| Compound | System | Functional | Remark | Result |
|---|---|---|---|---|
| Mo(110), with half a layer of O in threefold hollows (2×1) | reaction SiMe3(NMe2) → SiMe3* + NMe2* (SiMe3(NMe2) = (dimethylamino)trimethylsilane), 1.12 nm² cell | rev-vdW-DF2//r²SCAN+rVV10 | not checked against measurements | energy change of reaction from isolated reactants to adsorbed products -1.45 eV |
| formation of cyclo[CH2CH2CHCHCH]* and H* from cyclo[CH2CH2CH2CHCH]* on the IrAl(110) facet with Al/Ir termination | - | RPBE//rev-vdW-DF2 | not checked against measurements | energy change of the surface reaction, each species adsorbed on its own 0.01 eV |